Calculated properties

Calculations on the Σ31 (7-32)[11-2] symmetric tilt grain boundary in diamond-cubic Si with HSE (remark: not checked against measurements; may depend on the cell's size) yield a grain-boundary energy, γGB of 0.792 J m-2.